Formula & Symmetry & System & Functional & Remark & Result & measured \\
\hline
Ir3NiSi8 & Pmmm & - & GGA-PBE & - & formation energy per atom -0.47 eV/atom & - \\
RbF & Fm-3m & in the unit cell of CsF & GGA-PBE & without LO-TO splitting & ω_max(Γ) 59 cm^-1 & unstrained RbF (NaCl structure, Fm-3m): zone-centre TO phonon = 163 cm⁻¹ (80 K, inelastic neutron scattering) \\
Cu2CdSnO4 & P-3m1 & +0.75% biaxial strain in the (0001) plane & DFT-LDA & - & DOS spin polarization near EF -24.40 %; largest atomic spin magnetic moment 0.144 Bohr magnetons & - \\
Ir2NbMoO8 & Pm & - & GGA-PBEsol & doubtful: it includes the strain energy of another functional's geometry & formation energy per atom -1.55 eV/atom & - \\
CsInCl2 & Cmcm & - & GGA-PBE & - & formation energy per atom -1.38 eV/atom & - \\
ScV2N2I & P-6m2 & - & optB88-vdW & - & calculated band gap 0.00 eV & - \\
MgSc2Se4 & - & sheet & HSE06 hybrid DFT & - & electron affinity 3.72 eV & - \\
CdSnO3 & C2/m & -1.6% biaxial strain in the (100) plane & MACE-MPA-0 (machine-learned potential) & - & energy difference ΔE with respect to the unstrained lattice 3.144 meV per atom; average in-plane stress (tensile positive) -2.309 GPa & - \\
PbHgZn2Te4 & Cm & - & GGA-PBE & - & ⟨dNN⟩ (Pb site, 4-fold coordination) 3.216 Å & - \\
MgHg5S6 & P3m1 & - & GGA-PBEsol & - & volume 25.0 A^3/atom & - \\
Fe2Co2PtNi & P4mm & +3.6% biaxial strain in the (001) plane & EAM (force field) & - & volume 11.7 A^3/atom & - \\
SnSiO3 & Cm & - & GGA-PBEsol & - & ρ_calc 4.840 g/cc; mean distance to the closest neighbouring atom 1.798 Å; b-axis length 2.786 Å; c-axis length 6.873 Å; angle between the a and c axes of the conventional cell 91.06 ° & - \\